CaInGa (C2/m) by r²SCAN => unscreened plasma energy of the conduction electrons 3.81 eV, lowest principal unscreened plasma frequency 2.95 eV, lowest plasmon energy 12.14 eV, solar absorptance of an opaque sample 41 %, visible transmittance T$_{vis}$ at a film thickness of 10 nm 14 %, spectral extent of optical hyperbolicity 0.00 eV
Sc$_{3}$Ni$_{3}$Zn (Cmcm) by r²SCAN => unscreened plasma energy of the conduction electrons 3.42 eV, lowest principal unscreened plasma frequency 2.23 eV, lowest plasmon energy 13.56 eV, quasi-static Q$_{LSPR}$ (−ε$_{1}$/ε$_{2}$) at 633 nm 0.08, solar absorptance of an opaque sample 40 %, visible transmittance T$_{vis}$ at a film thickness of 10 nm 25 %
CaScTiIr$_{2}$ (I-4m2) by r²SCAN => unscreened plasma energy of the conduction electrons 3.61 eV, lowest principal unscreened plasma frequency 2.98 eV, lowest plasmon energy 11.38 eV, solar absorptance of an opaque sample 50 %, visible transmittance T$_{vis}$ at a film thickness of 10 nm 28 %, spectral extent of optical hyperbolicity 0.00 eV
Ca$_{6}$Zn$_{5}$Sn (Immm) by r²SCAN => unscreened plasma energy of the conduction electrons 4.63 eV, lowest principal unscreened plasma frequency 3.82 eV, lowest plasmon energy 11.71 eV, quasi-static Q$_{LSPR}$ (−ε$_{1}$/ε$_{2}$) at 633 nm 0.41, solar absorptance of an opaque sample 34 %, visible transmittance T$_{vis}$ at a film thickness of 10 nm 36 %
LaFe6Si6 (P6/mmm) by r²SCAN => unscreened plasma energy of the conduction electrons 2.04 eV, lowest principal unscreened plasma frequency 1.69 eV, lowest plasmon energy 17.30 eV, solar absorptance of an opaque sample 47 %, visible transmittance T$_{vis}$ at a film thickness of 10 nm 22 %, spectral extent of optical hyperbolicity 0.00 eV
MgGa$_{4}$Al (C2/m) by r²SCAN => unscreened plasma energy of the conduction electrons 9.40 eV, lowest principal unscreened plasma frequency 8.31 eV, lowest plasmon energy 13.77 eV, quasi-static Q$_{LSPR}$ (−ε$_{1}$/ε$_{2}$) at 633 nm 1.2, solar absorptance of an opaque sample 13 %, visible transmittance T$_{vis}$ at a film thickness of 10 nm 10 %
Heusler Rh2MnGe (Fm-3m) by r²SCAN => unscreened plasma energy of the conduction electrons 4.72 eV, lowest plasmon energy 19.18 eV, solar absorptance of an opaque sample 50 %, visible transmittance T$_{vis}$ at a film thickness of 10 nm 28 %, average imaginary part of the interband relative permittivity (800–2500 nm) 18
HoPdZn (P-62m) by r²SCAN => unscreened plasma energy of the conduction electrons 3.92 eV, lowest principal unscreened plasma frequency 3.33 eV, lowest plasmon energy 12.87 eV, quasi-static Q$_{LSPR}$ (−ε$_{1}$/ε$_{2}$) at 633 nm 0.63, solar absorptance of an opaque sample 36 %, visible transmittance T$_{vis}$ at a film thickness of 10 nm 37 %